- Pr3UO6Cl3 (P63/m), evaluated at temperature T = 600 K: DFT-r2SCAN phonon frequency at 50% of cumulative κ_lat (grain size 100 nm) 50 1/cm, phonon frequency at 90% of cumulative κ_lat (grain size 100 nm) 437 1/cm